{"formula": "CH3F adsorbed on Al/Rh-terminated RhAl(110)", "xc": "detailed balance with unit sticking on rev-vdW-DF2", "remark": "this method missed its lab check on binding energies", "desorption rate constant at 200 °C, log10(k/s⁻¹)": 12.3, "desorption rate constant at 300 °C, log10(k/s⁻¹)": 12.6, "desorption rate constant at 400 °C, log10(k/s⁻¹)": 12.8}
{"formula": "CH₃NH₂ adsorbed on the (010) surface of NiSi with mixed Ni/Si termination (lattice parameters b < a < c)", "xc": "detailed balance with unit sticking on optB88-vdW//rev-vdW-DF2", "remark": "the same calculation in rev-vdW-DF2 missed its lab check on binding energies", "desorption rate constant at 200 °C, log10(k/s⁻¹)": 2.8, "desorption rate constant at 300 °C, log10(k/s⁻¹)": 5.2, "desorption rate constant at 400 °C, log10(k/s⁻¹)": 6.9}
{"formula": "AlH₃ adsorbed on the Al/Co termination of CoAl(110)", "xc": "detailed balance with unit sticking on RPBE//rev-vdW-DF2", "remark": "the same calculation in rev-vdW-DF2 missed its lab check on binding energies", "desorption rate constant at 200 °C, log10(k/s⁻¹)": -16.6, "desorption rate constant at 300 °C, log10(k/s⁻¹)": -11.0, "desorption rate constant at 400 °C, log10(k/s⁻¹)": -7.1}
{"formula": "SiH₃N(C(CH₃)(NCH(CH₃)₂))(CH(CH₃)₂)/CoSi(100) (Co/Si-terminated)", "xc": "detailed balance with unit sticking on rev-vdW-DF2", "remark": "this method missed its lab check on binding energies; some starts fell apart, so it may be short-lived", "desorption rate constant at 200 °C, log10(k/s⁻¹)": -6.3, "desorption rate constant at 300 °C, log10(k/s⁻¹)": -1.7, "desorption rate constant at 400 °C, log10(k/s⁻¹)": 1.5}
{"formula": "CH₂CCH₂ adsorbed on the Co (0001) facet", "xc": "detailed balance with unit sticking on RPBE//rev-vdW-DF2", "remark": "the same calculation in rev-vdW-DF2 missed its lab check on binding energies; the program warned about an electronic state", "desorption rate constant at 200 °C, log10(k/s⁻¹)": 10.8, "desorption rate constant at 300 °C, log10(k/s⁻¹)": 11.9, "desorption rate constant at 400 °C, log10(k/s⁻¹)": 12.6}
{"formula": "SiF₂ on Si-terminated Mo₅Si₃(110)", "xc": "detailed balance with unit sticking on optB88-vdW//rev-vdW-DF2", "remark": "the same calculation in rev-vdW-DF2 missed its lab check on binding energies", "desorption rate constant at 200 °C, log10(k/s⁻¹)": -5.8, "desorption rate constant at 300 °C, log10(k/s⁻¹)": -1.9, "desorption rate constant at 400 °C, log10(k/s⁻¹)": 0.8}
{"formula": "BH2OC(CH3)(CHC(CH3)(O)) adsorbed on Mo(111)", "xc": "detailed balance with unit sticking on rev-vdW-DF2", "remark": "this method missed its lab check on binding energies", "desorption rate constant at 200 °C, log10(k/s⁻¹)": -14.4, "desorption rate constant at 300 °C, log10(k/s⁻¹)": -8.6, "desorption rate constant at 400 °C, log10(k/s⁻¹)": -4.5}
{"formula": "SiH₂F₂ on tetragonal MoSi₂(112) with Si termination", "xc": "detailed balance with unit sticking on optB88-vdW//rev-vdW-DF2", "remark": "the same calculation in rev-vdW-DF2 missed its lab check on binding energies", "desorption rate constant at 200 °C, log10(k/s⁻¹)": 12.3, "desorption rate constant at 300 °C, log10(k/s⁻¹)": 12.7, "desorption rate constant at 400 °C, log10(k/s⁻¹)": 12.9}
{"formula": "SiCl₃N(CH₃)₂ adsorbed on the Co/Si termination of CoSi₂(110)", "xc": "detailed balance with unit sticking on optB88-vdW//rev-vdW-DF2", "remark": "the same calculation in rev-vdW-DF2 missed its lab check on binding energies", "desorption rate constant at 200 °C, log10(k/s⁻¹)": 9.0, "desorption rate constant at 300 °C, log10(k/s⁻¹)": 10.4, "desorption rate constant at 400 °C, log10(k/s⁻¹)": 11.4}
{"formula": "CH₃Cl adsorbed on the Al/Sc termination of Al₃Sc(111)", "xc": "detailed balance with unit sticking on optB88-vdW//rev-vdW-DF2", "remark": "the same calculation in rev-vdW-DF2 missed its lab check on binding energies", "desorption rate constant at 200 °C, log10(k/s⁻¹)": 8.7, "desorption rate constant at 300 °C, log10(k/s⁻¹)": 9.7, "desorption rate constant at 400 °C, log10(k/s⁻¹)": 10.4}
{"formula": "CH₃F adsorbed on the Cu (111) facet", "xc": "detailed balance with unit sticking on optB88-vdW//rev-vdW-DF2", "remark": "the same calculation in rev-vdW-DF2 missed its lab check on binding energies", "desorption rate constant at 200 °C, log10(k/s⁻¹)": 12.0, "desorption rate constant at 300 °C, log10(k/s⁻¹)": 12.3, "desorption rate constant at 400 °C, log10(k/s⁻¹)": 12.4}
{"formula": "Al(N(CH₃)₂)2Cl/NiAl(110) (Al/Ni termination)", "xc": "detailed balance with unit sticking on r2SCAN+rVV10//rev-vdW-DF2", "remark": "the same calculation in rev-vdW-DF2 missed its lab check on binding energies", "desorption rate constant at 200 °C, log10(k/s⁻¹)": -9.9, "desorption rate constant at 300 °C, log10(k/s⁻¹)": -4.7, "desorption rate constant at 400 °C, log10(k/s⁻¹)": -1.2}
{"formula": "SiH2I2 adsorbed on Si-terminated Mo3Si(110)", "xc": "detailed balance with unit sticking on RPBE//rev-vdW-DF2", "remark": "the same calculation in rev-vdW-DF2 missed its lab check on binding energies; some starts fell apart, so it may be short-lived", "desorption rate constant at 200 °C, log10(k/s⁻¹)": 8.2, "desorption rate constant at 300 °C, log10(k/s⁻¹)": 9.8, "desorption rate constant at 400 °C, log10(k/s⁻¹)": 10.8}
{"formula": "AlFI2 adsorbed on Al/Ir-terminated IrAl(110)", "xc": "detailed balance with unit sticking on RPBE//rev-vdW-DF2", "remark": "the same calculation in rev-vdW-DF2 missed its lab check on binding energies; some starts fell apart, so it may be short-lived", "desorption rate constant at 200 °C, log10(k/s⁻¹)": -3.3, "desorption rate constant at 300 °C, log10(k/s⁻¹)": 0.3, "desorption rate constant at 400 °C, log10(k/s⁻¹)": 2.7}
{"formula": "RuO₄ adsorbed on the Ru (0001) facet", "xc": "detailed balance with unit sticking on r2SCAN+rVV10//rev-vdW-DF2", "remark": "the same calculation in rev-vdW-DF2 missed its lab check on binding energies; some starts fell apart, so it may be short-lived", "desorption rate constant at 200 °C, log10(k/s⁻¹)": -41.3, "desorption rate constant at 300 °C, log10(k/s⁻¹)": -31.3, "desorption rate constant at 400 °C, log10(k/s⁻¹)": -24.3}
{"formula": "CH₃Cl* on Si-terminated HfSi(210) (cell axes b < c < a)", "xc": "detailed balance with unit sticking on rev-vdW-DF2", "remark": "this method missed its lab check on binding energies", "desorption rate constant at 200 °C, log10(k/s⁻¹)": 7.5, "desorption rate constant at 300 °C, log10(k/s⁻¹)": 8.7, "desorption rate constant at 400 °C, log10(k/s⁻¹)": 9.6}
{"formula": "Al(hfac)(CH3)2 adsorbed on Al-terminated θ-CuAl2(001)", "case": "hfac: hexafluoroacetylacetonate", "xc": "detailed balance with unit sticking on r2SCAN+rVV10//rev-vdW-DF2", "remark": "the same calculation in rev-vdW-DF2 missed its lab check on binding energies", "desorption rate constant at 200 °C, log10(k/s⁻¹)": -7.3, "desorption rate constant at 300 °C, log10(k/s⁻¹)": -2.5, "desorption rate constant at 400 °C, log10(k/s⁻¹)": 0.8}
{"formula": "CH3C(CH2)CH3 adsorbed on Si-terminated TaSi2(10-12)", "xc": "detailed balance with unit sticking on optB88-vdW//rev-vdW-DF2", "remark": "the same calculation in rev-vdW-DF2 missed its lab check on binding energies", "desorption rate constant at 200 °C, log10(k/s⁻¹)": 8.8, "desorption rate constant at 300 °C, log10(k/s⁻¹)": 10.4, "desorption rate constant at 400 °C, log10(k/s⁻¹)": 11.5}
{"formula": "MeCpH adsorbed on Si-terminated PtSi(011) (axes b < a < c)", "case": "MeCpH: 1-methylcyclopentadiene", "xc": "detailed balance with unit sticking on rev-vdW-DF2", "remark": "this method missed its lab check on binding energies", "desorption rate constant at 200 °C, log10(k/s⁻¹)": -3.5, "desorption rate constant at 300 °C, log10(k/s⁻¹)": 0.4, "desorption rate constant at 400 °C, log10(k/s⁻¹)": 3.1}
{"formula": "CH2F2 adsorbed on Ir(211)", "xc": "detailed balance with unit sticking on r2SCAN+rVV10//rev-vdW-DF2", "remark": "the same calculation in rev-vdW-DF2 missed its lab check on binding energies", "desorption rate constant at 200 °C, log10(k/s⁻¹)": 11.0, "desorption rate constant at 300 °C, log10(k/s⁻¹)": 11.6, "desorption rate constant at 400 °C, log10(k/s⁻¹)": 11.9}
{"formula": "SiHCl₃ on MnP-type RhSi(011), Si-terminated, in the b < a < c axis setting", "xc": "detailed balance with unit sticking on r2SCAN+rVV10//rev-vdW-DF2", "remark": "the same calculation in rev-vdW-DF2 missed its lab check on binding energies", "desorption rate constant at 200 °C, log10(k/s⁻¹)": 10.5, "desorption rate constant at 300 °C, log10(k/s⁻¹)": 11.4, "desorption rate constant at 400 °C, log10(k/s⁻¹)": 11.9}
{"formula": "HI adsorbed on the W (110) facet", "xc": "detailed balance with unit sticking on optB88-vdW//rev-vdW-DF2", "remark": "the same calculation in rev-vdW-DF2 missed its lab check on binding energies", "desorption rate constant at 200 °C, log10(k/s⁻¹)": 7.1, "desorption rate constant at 300 °C, log10(k/s⁻¹)": 8.4, "desorption rate constant at 400 °C, log10(k/s⁻¹)": 9.4}
{"formula": "SiH₂I₂ on Ni-terminated δ-Ni₂Si(100), indexed with b < a < c", "xc": "detailed balance with unit sticking on rev-vdW-DF2", "remark": "this method missed its lab check on binding energies; an adsorbate has partly split; some starts fell apart, so it may be short-lived", "desorption rate constant at 200 °C, log10(k/s⁻¹)": -10.1, "desorption rate constant at 300 °C, log10(k/s⁻¹)": -5.3, "desorption rate constant at 400 °C, log10(k/s⁻¹)": -2.0}
{"formula": "SiBrI3 adsorbed on Si-terminated NbSi2(10-12)", "xc": "detailed balance with unit sticking on rev-vdW-DF2", "remark": "this method missed its lab check on binding energies", "desorption rate constant at 200 °C, log10(k/s⁻¹)": 8.3, "desorption rate constant at 300 °C, log10(k/s⁻¹)": 9.8, "desorption rate constant at 400 °C, log10(k/s⁻¹)": 10.8}
{"formula": "(CH₃)₃CNH₂ on tetragonal WSi₂(112) with Si termination", "xc": "detailed balance with unit sticking on RPBE//rev-vdW-DF2", "remark": "the same calculation in rev-vdW-DF2 missed its lab check on binding energies", "desorption rate constant at 200 °C, log10(k/s⁻¹)": 12.2, "desorption rate constant at 300 °C, log10(k/s⁻¹)": 13.0, "desorption rate constant at 400 °C, log10(k/s⁻¹)": 13.6}
{"formula": "Ni(iPr-dad)2 adsorbed on Ni(111)", "case": "iPr-dad: 1,4-diisopropyl-1,4-diazabutadiene", "xc": "detailed balance with unit sticking on r2SCAN+rVV10//rev-vdW-DF2", "remark": "the same calculation in rev-vdW-DF2 missed its lab check on binding energies", "desorption rate constant at 200 °C, log10(k/s⁻¹)": -10.3, "desorption rate constant at 300 °C, log10(k/s⁻¹)": -4.9, "desorption rate constant at 400 °C, log10(k/s⁻¹)": -1.2}
{"formula": "cyclo-CH₂CH₂CH₂CH₂CH₂CH₂CHCH_ads at the Rh(111) surface", "xc": "detailed balance with unit sticking on optB88-vdW//rev-vdW-DF2", "remark": "the same calculation in rev-vdW-DF2 missed its lab check on binding energies", "desorption rate constant at 200 °C, log10(k/s⁻¹)": -0.1, "desorption rate constant at 300 °C, log10(k/s⁻¹)": 3.0, "desorption rate constant at 400 °C, log10(k/s⁻¹)": 5.2}
{"formula": "cyclic CH(SiI₃)CHCHCHCH adsorbed on Si-terminated NiSi₂(111)", "xc": "detailed balance with unit sticking on r2SCAN+rVV10//rev-vdW-DF2", "remark": "the same calculation in rev-vdW-DF2 missed its lab check on binding energies", "desorption rate constant at 200 °C, log10(k/s⁻¹)": 1.0, "desorption rate constant at 300 °C, log10(k/s⁻¹)": 4.3, "desorption rate constant at 400 °C, log10(k/s⁻¹)": 6.6}
{"formula": "RuO4 adsorbed on Al-terminated RuAl(100)", "xc": "detailed balance with unit sticking on r2SCAN+rVV10//rev-vdW-DF2", "remark": "the same calculation in rev-vdW-DF2 missed its lab check on binding energies; the surface itself rearranges", "desorption rate constant at 200 °C, log10(k/s⁻¹)": -69.4, "desorption rate constant at 300 °C, log10(k/s⁻¹)": -54.2, "desorption rate constant at 400 °C, log10(k/s⁻¹)": -43.5}
{"formula": "adsorbed CO₂ on the Si-terminated (011) facet of IrSi (axes chosen so that b < a < c)", "xc": "detailed balance with unit sticking on rev-vdW-DF2", "remark": "this method missed its lab check on binding energies", "desorption rate constant at 200 °C, log10(k/s⁻¹)": 6.3, "desorption rate constant at 300 °C, log10(k/s⁻¹)": 8.0, "desorption rate constant at 400 °C, log10(k/s⁻¹)": 9.2}
{"formula": "AlCp adsorbed on Al-terminated Al3Ti(110)", "xc": "detailed balance with unit sticking on rev-vdW-DF2", "remark": "this method missed its lab check on binding energies", "desorption rate constant at 200 °C, log10(k/s⁻¹)": -3.7, "desorption rate constant at 300 °C, log10(k/s⁻¹)": -0.3, "desorption rate constant at 400 °C, log10(k/s⁻¹)": 2.1}